* Be atom occupying an Ru site in amorphous Ru$_{80}$P$_{20}$, unweighted average over sites: RPBE on r2SCAN geometries (remark: not checked against measurements; a learned potential made the glass; sites were chosen for an easy hop of the host's atom) binding energy to a neighbouring Ru vacancy (positive if they attract) 0.03 eV